Computed values

Q: What does rev-vdW-DF2 give for an ordered monolayer of the carboxylic acid C19H38O2 (R-COOH → RCOO* + ½ H2, R = octadecyl) on pristine (100) face of TiN (4.48 molecules per nm², 2 per cell) (remark: this kind of calculation missed its lab check; such changes were mostly too negative)?
A: The change in work function on coating is 0.08 eV.

Q: What does optB88-vdW on rev-vdW-DF2 geometries give for an ordered monolayer of the carboxylic acid C13H26O2 (R-COOH → RCOO* + ½ H2, R = dodecyl) on pristine Ni(111) (5.5 molecules per nm², 2 per cell) (remark: this kind of calculation missed its lab check; such changes were mostly too negative; noisy by about 0.05 eV)?
A: The change in work function on coating is -1.48 eV.

Task: estimate the BEEF-vdW on rev-vdW-DF2 geometries result for an ordered monolayer of the carboxylic acid C13H23F3O2 (R-COOH → RCOO* + H*, R = 12,12,12-trifluorododecyl, H* on a surface anion) on bare rutile SnO$_2$(110) (2.33 molecules per nm², 1 per cell) (remark: this kind of calculation missed its lab check; sensitive to the slab's thickness; such changes were mostly too negative).
Answer: change in work function on coating (the step in the vacuum level, with no band bending) -1.00 eV

Task: estimate the r2SCAN+rVV10 on rev-vdW-DF2 geometries result for an ordered monolayer of the carboxylic acid C9H18O2 (R-COOH → RCOO* + H*, R = octyl, H* on a surface anion) on pristine (10$\bar{1}$0) face of AlN (4.32 molecules per nm², 2 per cell) (remark: this kind of calculation missed its lab check; such changes were mostly too negative).
Answer: change in work function on coating (the step in the vacuum level, with no band bending) -0.51 eV